Ti2HfS6 (P-31m, no. 162), ε_biax = -0.5% in the (0001) plane by HSE06+D3(BJ) → V/N 18.9 Å³/atom